Simulation summary

With WC, we obtain for HfTiO₄ (P2/c, No. 13) (+1.6% (001) biaxial strain, out-of-plane dimension fixed) a computed band gap of 2.97 eV. In experiments on HfTiO4 (orthorhombic, Pbcn), the optical gap is 3.42 eV (film, annealed, indirect allowed transition, XPS Hf:Ti 0.38:0.62, optical absorption). With PET-OMAD-S (machine-learned potential), we obtain for Ta₃CN₂ (Pmm2, No. 25) (uniaxial strain ε = -0.8% along [100]) a volume of 11.4 Å³ per atom. With LDA, we obtain for SrPt₂ (Fd-3m, No. 227) a volume of 18.9 Å³ per atom. With GGA-PBE, we obtain for MgBeSe₂ (P6₃mc, No. 186) an energy of formation of -0.92 eV per atom. With LDA, we obtain for Ge₂VSbTe₅ (P3m1, No. 156) an energy of formation of -0.09 eV per atom. With GGA-PBEsol, we obtain for TiMo₃C₄ (C2/m, No. 12) (+1% (001) biaxial strain) a lattice constant a of 10.28 Å, a lattice constant b of 3.064 Å, a lattice constant c of 5.252 Å, a density of 7.827 g/cm³, a mean distance to the nearest neighbour of 2.139 Å and a shortest distance from Mo to its first shell of neighbours of 2.122 Å. With revPBE, we obtain for Te (Pm-3m, No. 221) (+3.38% shear, axes [100] and [001]) a density of states within about 0.2 eV of the Fermi level of 0.541 states/eV per atom and a mean Fermi velocity of 16.09 10⁵ m/s. Calculations on Hf₂GeO₆ (P-3m1, No. 164) with MACE-MPA-0 (machine-learned potential) yield a volume of 10.4 Å³ per atom. With MACE-MPA-0 (machine-learned potential), we obtain for Zn₄GaAl₇ (R3m, No. 160) a volume of 17.8 Å³ per atom. With r²SCAN, we obtain for Ni₂Ge (P6₃/mmc, No. 194) a volume of 11.5 Å³ per atom. Calculations on MoSeTe (Pm, No. 6) with PBE+D3(BJ) yield a lattice constant a of 6.143 Å, a lattice constant b of 3.360 Å, a lattice constant c of 13.07 Å, a density of 7.486 g/cm³, a mean distance to the nearest neighbour of 2.623 Å and a β of the conventional cell of 95.62 °. With GGA-PBE, we obtain for a 2D sheet of Mo₂ReS₅Se (uniaxial strain of -2% parallel to the shortest primitive vector) a density of states within about 0.2 eV of the Fermi level of 0.480 states/eV per atom, an energy relative to the unstrained cell of 4.100 meV/atom and a uniaxial stress, positive in tension of -1.990 N/m. Calculations on NiCo2CuAl2 (P-4m2) with GGA-PBEsol yield a density of 5.876 g/cm³, a mean distance to the nearest neighbour of 2.344 Å, a lattice constant a of 4.025 Å, a lattice constant c of 10.26 Å and a mean distance from the Ni site to its 10 nearest neighbours of 2.446 Å. Calculations on In₃Al₂As₃Sb₂ (R3m, No. 160) with PET-OMat-S (machine-learned potential) yield an elastic Debye temperature of 242.2 K. Calculations on a 2D sheet of GeBi₂Te₄ with HSE yield a computed smallest direct gap of 1.543 eV. With rSCAN, we obtain for Mo₂SSe₃ (P3m1, No. 156) (+2% (0001) biaxial strain) a mean electron mass of 0.64 electron masses.